First-principles data

Ti6Co2N (P21/c) was studied in r²SCAN, where its Re(ε) at 633 nm equals 6.2 and its dielectric loss factor ε″ at 633 nm wavelength equals 24.